DFT results

Crystal, System, Functional, Remark, Result
regular arsenic-arsenic bond near the interface of Al2O3 with the arsenic-terminated (001) face of GaAs, "1.5 Å into the GaAs from interface 2, the lower As-terminated (001) face of GaAs against Al2O3, total charge 0, reaction: among the atoms of As-As + H2, a step that breaks As-As, As-H, As-H, O-Al and Al-H and forms As-H, As-H and As-H", HISS, "one path at one site in one model; a more direct path may be much lower; an end point may not be fully relaxed; more than one step, with one saddle converged; r2SCAN's zero-point terms may not suit the hybrids; not checked against measurements", E_TS relative to neutral site + H2(g) 1.13 eV
V_O near the orthorhombic Hf0.5Zr0.5O2(100)/amorphous Al2O3 interface, "1.3 Å into the amorphous Al2O3 from interface 1, total charge 0, reaction: the O vacancy + H2 → 2 H on its cations", HSE06, one path at one site in one model; not checked against measurements, E_TS relative to neutral site + H2(g) 1.66 eV; energy of the final state with respect to the neutral site plus free H2 -0.50 eV
near-interfacial V_O center in the SiO2 (amorphous)/β-Ga2O3(-201) stack, "1.7 Å into the β-Ga2O3 from interface 1, total charge 0, reaction: the O vacancy + H2 → 2 H on its cations", r2SCAN, one path at one site in one model; not checked against measurements, E_TS relative to neutral site + H2(g) 2.11 eV; energy of the final state with respect to the neutral site plus free H2 0.16 eV
an O vacancy near the interface of SiO2 on the polar faces of GaN, "1.2 Å into the amorphous SiO2 from interface 1, the Ga face, (0001), of GaN against SiO2, total charge 0, reaction: the O vacancy + H2 → 2 H on its cations", RPBE, "one path at one site in one model; more than one step, with one saddle converged; not checked against measurements", E_TS relative to neutral site + H2(g) 1.95 eV
"near-interfacial V_O in an amorphous La2O3/HfO2 bilayer, both layers amorphous", "0.5 Å into the amorphous HfO2 from interface 1, total charge 0, reaction: the O vacancy + H2 → 2 H on its cations", r²SCAN+rVV10, one path at one site in one model; may include a change elsewhere in the stack; a lower spin state wasn't relaxed; not checked against measurements, E_TS relative to neutral site + H2(g) 1.41 eV